Simulation summary

compound, case, method, bond distance of the new Si-In bond in the product state [Å], bond distance of the new Si-H bond in the product state [Å]
InN(0001):H, "reaction SiH4(g) + H* → SiH3* + H2(g) (exchange with a surface group; the molecule's Si atom gives one of its own H atoms to the leaving group, and takes the surface's) at a surface In atom, H on 3 of every 4 surface atoms, 1.30 nm² slab cell", r2SCAN+rVV10, 2.59, 1.49